At the PBEsol level, the neutral Ar interstitial in wurtzite Si0.5Ge0.5 (36-site supercell, μ_Si at the Si-rich limit) shows an E_form of 3.92 eV.